Calculated properties

Calculations on cleavage along a (0001) plane doped with Au at Ru sites in hexagonal Ru (P63/mmc) (Au areal density 3.95 nm⁻², i.e. 1 per 4 in-plane primitive cells, uncharged cell, interlayer spacing 2.13 Å at the cut) with DFT (r2SCAN) (remark: not checked against measurements) yield a change in the rigid work of separation per Au atom (from the pure crystal's) of -1.61 eV, a peak traction (in rigid separation) of 34.0 GPa and a relative change in the peak traction (from the pure crystal's) of -14.3 %.